amorphous In-Ga-Zn oxide (In:Ga:Zn = 3:1:1), O atom (bonded to 2 In, 1 Ga and 1 Zn; 4.00 Å from the defect) at interstitial H (charge -1; as H on metal; nearest metals In at 1.9 Å, In at 2.0 Å, Zn at 2.7 Å, Ga at 2.9 Å and In at 3.4 Å) / r2SCAN (remark: such values missed their lab check; a learned potential made the glass; usually not the lowest form at this charge) / NQCC C_Q for ¹⁷O 2.69 MHz / electric-field-gradient (EFG) asymmetry η 0.70
amorphous In-Ga-Zn oxide (In:Ga:Zn = 1:4:1), O atom (bonded to 3 Ga; 3.80 Å from the defect) at an O vacancy holding one H (charge +1; as H on metal; the missing O was bonded to 1 In and 2 Ga; nearest metals Ga at 1.8 Å, Ga at 1.9 Å, In at 2.4 Å, Ga at 3.2 Å and Ga at 3.5 Å) / r2SCAN (remark: such values missed their lab check; a learned potential made the glass) / NQCC C_Q for ¹⁷O 5.79 MHz / electric-field-gradient (EFG) asymmetry η 0.41
amorphous In-Zn-O with In:Zn = 2:1, O atom (bonded to 4 In at 2.14 to 2.27 Å), pristine, quenched model 5 / r2SCAN (remark: such values missed their lab check; a learned potential made the glass) / NQCC C_Q for ¹⁷O 1.57 MHz / electric-field-gradient (EFG) asymmetry η 0.84
amorphous In-Ga-Zn-O (In:Ga:Zn = 2:1:1), O atom (neighbours Ga at 1.86 Å (which has 4 O), Ga at 1.90 Å (3 O), Zn at 1.99 Å (4 O); 3.15 Å from the defect) at an O vacancy with one H 2.6 Å away (charge -1; as H on metal; the missing O was bonded to 1 In, 1 Ga and 2 Zn; the metals nearest to the vacant site are Ga at 1.6 Å, In at 1.7 Å, Zn at 2.2 Å, Zn at 2.3 Å and Zn at 3.6 Å) / LAK on r2SCAN geometries (remark: such values missed their lab check; a learned potential made the glass; metals trap two of the electrons, and in HSE06 such forms are almost never as stable as charge +1) / NQCC C_Q for ¹⁷O 4.61 MHz / electric-field-gradient (EFG) asymmetry η 0.32
amorphous In-Ga-O with In:Ga = 1:5, O atom (bonded to 3 Ga; to 1 In and 2 Ga without the defect; 1.62 Å from the defect) at interstitial H (charge -1; as a hydroxyl; nearest metals Ga at 2.6 Å, In at 2.7 Å, Ga at 2.8 Å, Ga at 2.9 Å and Ga at 3.2 Å) / HSE06 on r2SCAN geometries (remark: such values missed their lab check; a learned potential made the glass; metals trap two of the electrons, and in HSE06 such forms are almost never as stable as charge +1; includes a lasting rearrangement of the glass) / NQCC C_Q for ¹⁷O -3.59 MHz
amorphous In-Ga oxide (In:Ga = 1:2), O atom (bonded to 3 Ga; 2.76 Å from the defect) at an O vacancy holding one H (charge -1; as H on metal; the missing O was bonded to 3 Ga; nearest metals Ga at 1.9 Å, Ga at 2.1 Å, Ga at 2.4 Å, Ga at 2.7 Å and Ga at 3.4 Å) / r2SCAN (remark: such values missed their lab check; a learned potential made the glass; it may ionize in a larger cell; metals trap two of the electrons, and in HSE06 such forms are almost never as stable as charge +1) / NQCC C_Q for ¹⁷O 4.77 MHz / electric-field-gradient (EFG) asymmetry η 0.24
amorphous In2O3 (a-In2O3), O atom (bonded to 3 In at 2.05 to 2.15 Å) (the lower in coupling of 2 such), pristine, quenched model 7 / HSE06 on r2SCAN geometries (remark: such values missed their lab check; a learned potential made the glass) / NQCC C_Q for ¹⁷O 5.29 MHz
amorphous In-Ga-O with In:Ga = 3:1, O atom (bonded to 4 In at 2.07 to 2.35 Å), pristine, quenched model 7 / HSE06 on r2SCAN geometries (remark: such values missed their lab check; a learned potential made the glass) / NQCC C_Q for ¹⁷O 2.08 MHz
amorphous In-Zn-O with In:Zn = 1:2, O atom (neighbours Zn at 1.86 Å (which has 4 O), In at 2.04 Å (6 O), In at 2.17 Å (5 O); 2.55 Å from the defect) at interstitial H (charge -1; as H on metal; nearest metals In at 1.9 Å, In at 2.0 Å, Zn at 2.8 Å, In at 2.9 Å and Zn at 3.1 Å) / HSE06 on r2SCAN geometries (remark: such values missed their lab check; a learned potential made the glass; usually not the lowest form at this charge) / NQCC C_Q for ¹⁷O 4.55 MHz / electric-field-gradient (EFG) asymmetry η 0.57
amorphous Ga-Zn-O with Ga:Zn = 2:1, O atom (bonded to 2 Ga and 1 Zn; to 3 Ga and 1 Zn without the defect; 3.59 Å from the defect) at an O vacancy (charge +2; the missing O was bonded to 2 Ga and 1 Zn; nearest metals Zn at 1.7 Å, Ga at 2.2 Å, Ga at 2.6 Å, Ga at 3.1 Å and Zn at 3.1 Å) / HSE06 on r2SCAN geometries (remark: such values missed their lab check; a learned potential made the glass; includes a lasting rearrangement of the glass) / NQCC C_Q for ¹⁷O 5.34 MHz
amorphous In-Ga-Zn-O (In:Ga:Zn = 4:1:1), O atom (bonded to 2 In and 1 Zn at 1.98 to 2.11 Å), pristine, quenched model 7 / r2SCAN (remark: such values missed their lab check; a learned potential made the glass) / NQCC C_Q for ¹⁷O 5.40 MHz / electric-field-gradient (EFG) asymmetry η 0.28
amorphous Ga-Zn-O with Ga:Zn = 5:1, O atom (bonded to 3 Ga; 3.04 Å from the defect) at interstitial H (charge -1; as H on metal; nearest metals Ga at 1.6 Å, Ga at 2.6 Å, Ga at 2.7 Å, Ga at 2.8 Å and Zn at 2.9 Å) / LAK on r2SCAN geometries (remark: such values missed their lab check; a learned potential made the glass; usually not the lowest form at this charge) / NQCC C_Q for ¹⁷O 5.74 MHz
amorphous In-Ga-Zn oxide (In:Ga:Zn = 5:1:6), O atom (bonded to 1 In, 1 Ga and 2 Zn; 2.68 Å from the defect) at an O vacancy holding one H (charge -1; as H on metal; the missing O was bonded to 2 In and 2 Zn; nearest metals Zn at 1.8 Å, In at 1.9 Å, In at 1.9 Å, Zn at 2.5 Å and Zn at 3.1 Å) / LAK on r2SCAN geometries (remark: such values missed their lab check; a learned potential made the glass; the structure isn't a minimum in HSE06; metals trap two of the electrons, and in HSE06 such forms are almost never as stable as charge +1) / NQCC C_Q for ¹⁷O 2.11 MHz
InGaZnO4 in a low-density amorphous state at 5.24 g/cm³, O atom (bonded to 2 Ga and 1 Zn; 3.48 Å from the defect) at an O vacancy (charge +2; the missing O was bonded to 1 In, 1 Ga and 1 Zn; nearest metals Zn at 1.8 Å, In at 2.3 Å, Ga at 2.5 Å, Ga at 3.5 Å and In at 4.0 Å) / r2SCAN (remark: such values missed their lab check; a learned potential made the glass; includes a lasting rearrangement of the glass) / NQCC C_Q for ¹⁷O 5.31 MHz / electric-field-gradient (EFG) asymmetry η 0.04
amorphous In-Zn-O with In:Zn = 1:3, O atom (bonded to 2 In and 2 Zn; 3.27 Å from the defect) at interstitial H (charge -1; as a hydroxyl; nearest metals Zn at 2.3 Å, Zn at 2.4 Å, Zn at 2.5 Å, Zn at 2.5 Å and Zn at 2.5 Å) / LAK on r2SCAN geometries (remark: such values missed their lab check; a learned potential made the glass; it may ionize in a larger cell; metals trap two of the electrons, and in HSE06 such forms are almost never as stable as charge +1) / NQCC C_Q for ¹⁷O 1.99 MHz
amorphous In-Ga-Zn oxide (In:Ga:Zn = 10:1:1), O atom (bonded to 4 In at 2.11 to 2.27 Å) (the higher in coupling of 2 such), defect-free, quenched sample 5 / r2SCAN (remark: such values missed their lab check; a learned potential made the glass; the sign means little, as η is near 1) / NQCC C_Q for ¹⁷O 3.06 MHz / electric-field-gradient (EFG) asymmetry η 0.93
amorphous In-Ga-Zn-O (In:Ga:Zn = 1:3:6), O atom (bonded to 1 Ga and 2 Zn; 3.07 Å from the defect) at interstitial H (charge -1; as H on metal; nearest metals Zn at 1.6 Å, Zn at 1.7 Å, Zn at 2.8 Å, Zn at 2.8 Å and Ga at 2.9 Å) / r2SCAN (remark: such values missed their lab check; a learned potential made the glass; usually not the lowest form at this charge; includes a lasting rearrangement of the glass) / NQCC C_Q for ¹⁷O 4.52 MHz / electric-field-gradient (EFG) asymmetry η 0.65
amorphous In-Ga-Zn-O (In:Ga:Zn = 2:3:1), O atom (bonded to 1 In and 2 Ga; 3.44 Å from the defect) at an O vacancy (charge +2; the missing O was bonded to 1 In and 2 Ga; nearest metals Ga at 2.3 Å, Ga at 2.4 Å, In at 2.6 Å, Zn at 2.8 Å and Ga at 3.1 Å) / r2SCAN (remark: such values missed their lab check; a learned potential made the glass; includes a lasting rearrangement of the glass) / NQCC C_Q for ¹⁷O 5.65 MHz / electric-field-gradient (EFG) asymmetry η 0.60
amorphous Ga-Zn-O with Ga:Zn = 1:2, O atom (bonded to 1 Ga and 3 Zn; 2.68 Å from the defect) at an O vacancy holding one H (charge +1; as H on metal; the missing O was bonded to 4 Zn; nearest metals Zn at 1.7 Å, Zn at 2.0 Å, Zn at 2.2 Å, Zn at 2.7 Å and Zn at 3.2 Å) / LAK on r2SCAN geometries (remark: such values missed their lab check; a learned potential made the glass) / NQCC C_Q for ¹⁷O 2.01 MHz
amorphous In-Zn-O with In:Zn = 1:5, O atom (bonded to 4 Zn; 2.65 Å from the defect) at an O vacancy with one H 3.5 Å away (charge -1; as H on metal; the missing O was bonded to 1 In and 3 Zn; the metals nearest to the vacant site are In at 1.6 Å, Zn at 1.9 Å, Zn at 2.6 Å, Zn at 2.6 Å and Zn at 3.0 Å) / LAK on r2SCAN geometries (remark: such values missed their lab check; a learned potential made the glass; metals trap two of the electrons, and in HSE06 such forms are almost never as stable as charge +1; includes a lasting rearrangement of the glass) / NQCC C_Q for ¹⁷O 2.52 MHz
amorphous In-Ga-Zn oxide (In:Ga:Zn = 1:3:2), O atom (bonded to 2 Ga and 1 Zn; 3.95 Å from the defect) at interstitial H (charge +1; as a hydroxyl; nearest metals Zn at 2.3 Å, In at 2.6 Å, Ga at 2.8 Å, Zn at 2.9 Å and Ga at 2.9 Å) / r2SCAN (remark: such values missed their lab check; a learned potential made the glass; includes a lasting rearrangement of the glass) / NQCC C_Q for ¹⁷O -2.96 MHz / electric-field-gradient (EFG) asymmetry η 0.55
amorphous In-Ga oxide (In:Ga = 1:1), O atom (bonded to 2 In and 1 Ga; 3.40 Å from the defect) at interstitial H (charge -1; as H on metal; nearest metals In at 1.8 Å, In at 2.2 Å, In at 2.5 Å, Ga at 3.0 Å and Ga at 3.2 Å) / r2SCAN (remark: such values missed their lab check; a learned potential made the glass; usually not the lowest form at this charge) / NQCC C_Q for ¹⁷O 5.25 MHz / electric-field-gradient (EFG) asymmetry η 0.59
amorphous Ga2O3 (a-Ga2O3), O atom (bonded to 3 Ga; 3.32 Å from the defect) at an O vacancy (charge +2; the missing O was bonded to 3 Ga; nearest metals Ga at 2.4 Å, Ga at 2.5 Å, Ga at 2.7 Å, Ga at 3.1 Å and Ga at 3.7 Å) / r2SCAN (remark: such values missed their lab check; a learned potential made the glass; includes a lasting rearrangement of the glass) / NQCC C_Q for ¹⁷O 6.57 MHz / electric-field-gradient (EFG) asymmetry η 0.53
amorphous In-Ga-O with In:Ga = 2:1, O atom (bonded to 2 In and 1 Ga; 3.94 Å from the defect) at an O vacancy (charge 0; the missing O was bonded to 4 In; nearest metals In at 1.7 Å, In at 1.9 Å, In at 2.3 Å, In at 2.4 Å and Ga at 3.5 Å) / r2SCAN (remark: such values missed their lab check; a learned potential made the glass; it may ionize in a larger cell) / NQCC C_Q for ¹⁷O 4.87 MHz / electric-field-gradient (EFG) asymmetry η 0.72
amorphous In-Ga-Zn-O (In:Ga:Zn = 5:1:3), O atom (bonded to 1 In, 1 Ga and 2 Zn; 1.98 Å from the defect) at an O vacancy (charge +2; the missing O was bonded to 2 In and 2 Zn; nearest metals Zn at 1.8 Å, Zn at 2.0 Å, In at 2.4 Å, In at 2.4 Å and Ga at 3.1 Å) / r2SCAN (remark: such values missed their lab check; a learned potential made the glass; includes a lasting rearrangement of the glass) / NQCC C_Q for ¹⁷O -2.00 MHz / electric-field-gradient (EFG) asymmetry η 0.48
amorphous In-Ga-Zn-O (In:Ga:Zn = 1:1:2), O atom (bonded to 2 In and 2 Zn at 1.91 to 2.24 Å), pristine, quenched model 7 / HSE06 on r2SCAN geometries (remark: such values missed their lab check; a learned potential made the glass) / NQCC C_Q for ¹⁷O -1.93 MHz
amorphous Ga-Zn oxide (Ga:Zn = 1:1), O atom (bonded to 1 Ga and 2 Zn; 3.71 Å from the defect) at interstitial H (charge +1; as a hydroxyl; nearest metals Zn at 2.3 Å, Zn at 2.3 Å, Ga at 2.4 Å, Zn at 2.5 Å and Ga at 3.0 Å) / LAK on r2SCAN geometries (remark: such values missed their lab check; a learned potential made the glass) / NQCC C_Q for ¹⁷O -3.49 MHz
amorphous In-Ga-Zn oxide (In:Ga:Zn = 3:2:1), O atom (bonded to 2 In and 2 Ga at 1.85 to 2.42 Å), defect-free, quenched sample 6 / r2SCAN (remark: such values missed their lab check; a learned potential made the glass) / NQCC C_Q for ¹⁷O 3.87 MHz / electric-field-gradient (EFG) asymmetry η 0.49
amorphous In-Zn-O with In:Zn = 5:1, O atom (bonded to 2 In and 2 Zn; 3.76 Å from the defect) at interstitial H (charge -1; as a hydroxyl; nearest metals Zn at 2.4 Å, In at 2.6 Å, In at 2.6 Å, In at 2.7 Å and In at 2.9 Å) / r2SCAN (remark: such values missed their lab check; a learned potential made the glass; metals trap two of the electrons, and in HSE06 such forms are almost never as stable as charge +1; includes a lasting rearrangement of the glass) / NQCC C_Q for ¹⁷O 2.56 MHz / electric-field-gradient (EFG) asymmetry η 0.80